Crystal; System; Theory; Remark; Bader atomic charge q(Ta) in the electronic ground state [e]; q_Bader(Ta) with the core hole (hole charge included) [e]
bare θ-TaN(0001), ending in Ta; "surface Ta atom (bonded to 3 N, and to O of the adsorbate; level with the adsorbate-free surface's top heavy atom) beside reacted EtOH (split into C2H5O (on Ta) and H (on Ta)), coverage 1.12 per nm²"; r²SCAN on r²SCAN+rVV10 geometries; "the surface is metastable, as it has a lower form; other products may be lower"; 1.06; 0.46